Simulation summary

formula; space group; method; B0 [GPa]
ordered Hg₀.₂₅Zn₀.₇₅S₀.₅Se₀.₅; #25; PBEsol; 67
La2Au2Zn4InGa; C222; SevenNet-0 (machine-learned potential); 78